Computed values

Compound; Space group; System; Theory; Remark; Result
reaction of adsorbed cyclo[CH(O)CHCHCHCHCH] with adsorbed O to adsorbed cyclo[CCH(O)CHCHCHCH] and OH on Mo(111); -; -; rev-vdW-DF2; -; "dTS(C-H), breaking bond 1.53 angstrom; H–O distance in the transition state, forming bond 1.16 angstrom; magnitude of the imaginary vibrational wavenumber at the saddle point, slab kept rigid 996 1/cm; net Bader charge of the adsorbate at the transition state -2.22 e; ZPE correction to the forward barrier -0.08 eV"
ZnInGaO4; R3m; As on Ga's site, ordered model, charge +2, no free-carrier scattering, 1e20 defects/cm³, averaged over directions; PBEsol (partly with r²SCAN force constants) + T-matrix and Boltzmann transport; "the same calculation in r2SCAN missed its lab check on dopants that give free carriers; the real, disordered material conducts heat much less well"; κL (300 K, defect mass perturbation only) 23.2 W m-1 K-1
gas-phase reaction NBr2 → NBr + Br; -; -; a collision-limit estimate on CCSD(T)//PBE0-D3(BJ); not checked against measurements; "upper limit of log10 k∞ (k∞ in s⁻¹) at 200 °C -0.7; upper limit of log10 k∞ (k∞ in s⁻¹) at 300 °C 2.2; upper limit of log10 k∞ (k∞ in s⁻¹) at 400 °C 4.2"
wurtzite GaN doped with 33.3% La on the cation sites; -; (0001)-oriented film at -1% biaxial strain, single Ga32La16N48 special quasirandom structure; DFT (LDA); not checked against measurements; longitudinal wave velocity along the c axis at constant electric displacement 5.94 km s⁻¹
gas-phase reaction SiMeCl3 + H2O → SiCl3(OH) + CH4; -; -; ωB97M-V//PBE0-D3(BJ) in PySCF; "not checked against measurements; the barrier from the reactants' complex may be much higher"; one-step activation enthalpy at 298 K relative to the separated reactants 184.7 kJ/mol
YPb2; Cmcm; relaxed using the r2SCAN functional, c the shortest axis and b the longest; LAK + Boltzmann transport with a constant mean free path; "the same calculation in r2SCAN missed its lab check; a component's sign depends on the scattering that is assumed"; "ordinary Hall coefficient for B ∥ a and ωcτ ≪ 1 at 295 K (RH < 0 for electrons) -0.289 ×10⁻¹⁰ m³/C; ordinary Hall coefficient R0 at 295 K in a weak field parallel to b (negative for electron-like carriers) -0.719 ×10⁻¹⁰ m³/C; initial slope dρ_H/dB of the ordinary Hall resistivity at 295 K for B ∥ c (negative if electron-like) 0.112 ×10⁻¹⁰ m³/C; directionally averaged low-field Hall coefficient R0 at T = 295 K -0.299 ×10⁻¹⁰ m³/C"
surface step Hf(NH2)I* + H* → Hf(NH2)* + HI* on the Hf/N-terminated (100) face of HfN; -; -; r²SCAN+rVV10//rev-vdW-DF2; "the same calculation in rev-vdW-DF2 missed its lab check; the program warned about an electronic state; close to its periodic image, so may depend on the cell's size; freeing the products takes more than this barrier; probably too high; only an estimate, as no saddle converged; a reactant or product has no intact minimum"; activation energy Ea (reference: reactants adsorbed separately) 3.02 eV
amorphous phase of In-Ga-Zn-O with 5:1:6 cation stoichiometry; -; "Ga atom (bonded to 4 O; 2.74 Å from the defect) at interstitial H (charge -1; as a hydroxyl; nearest metals Zn at 2.3 Å, Zn at 2.3 Å, Zn at 2.5 Å, In at 2.6 Å and Ga at 2.7 Å)"; HSE06 on r²SCAN geometries; "such values missed their lab check; a learned potential made the glass; it may ionize in a larger cell; metals trap two of the electrons, and in HSE06 such forms are almost never as stable as charge +1; includes a lasting rearrangement of the glass"; ⁷¹Ga QCC (C_Q) -9.9 MHz
O substituting for an inner N atom in freestanding single-layer WSi2N4; -; -; r²SCAN+rVV10; not checked against measurements; formation energy when neutral (from O2 gas and N2 gas) -0.14 eV
m-HfO2; -; N–H complex (N_O–H_i), charge +1, spin 1/2, on the O site with 3 Hf at a mean 2.08 Å, about C1 symmetry, nucleus: N with 1 H at 1.03 Å and 3 Hf at 2.17 to 2.50 Å, part of the defect and with the most spin; r²SCAN on HSE06 geometries; "this charge is never the stable one; in a test radical the isotropic part was over 25% off the all-electron value"; "a_iso(¹⁴N) 45.5 MHz; dipolar hyperfine coupling T of ¹⁴N (A∥ = A_iso + 2T) 35.8 MHz"
gas-phase reaction Ir(C2H4)2Cp → Ir(C2H4)Cp + C2H4; -; -; r²SCAN+rVV10//PBE0-D3(BJ); not checked against measurements; ΔH_rxn at 298 K 213.2 kJ/mol
SiI2CH2CHCH2 adsorbed on Ni/Si-terminated NiSi(010) (axes b < a < c); -; -; RPBE//rev-vdW-DF2; the same calculation in rev-vdW-DF2 missed its lab check; energy of formation from CH4(g), SiH4(g), HI(g) and H2(g) 0.62 eV